First-principles data

MgMo2O4 (space group Fd-3m), transition: Néel by HSE06 fit to orders -> molecular-field Néel point (HSE06 fit to ordered spin states) 692 K, Curie-Weiss temperature from HSE06 energy mapping -2053 K
CuMnTeO5F (space group Pna21), transition: Néel by HSE06 fit to orders -> molecular-field Néel point (HSE06 fit to ordered spin states) 73 K, Curie-Weiss temperature from HSE06 energy mapping -30 K, spin-wave bandwidth (HSE06, total-energy mapping) 34 meV, spin-wave velocity (HSE06, total-energy mapping) 3.4 km/s